Calculated properties

- an adatom of Re on free-standing monolayer 2H-WS2: r2SCAN+rVV10 (remark: the same atoms are lower as another defect; not checked against measurements) binding energy of the free neutral atom to the sheet (positive if bound) 1.18 eV
- Re adsorbed on free-standing single-layer 2H-WSe2: DFT-HSE06 (remark: the same atoms are lower as another defect; not checked against measurements) binding energy of the free neutral atom to the sheet (positive if bound) 0.74 eV